DFT results

Calculations on interstitial H in amorphous In-Sc oxide (In:Sc = 5:1) with DD-PBE0 (remark: a learned potential made the glass; not checked against measurements; some of its traps are shallow in r2SCAN, and may ionise in a larger cell) yield a σ[E(OH + 2 adjacent trapped e⁻) − E(hydride)] across sites for q = -1 of 0.48 eV.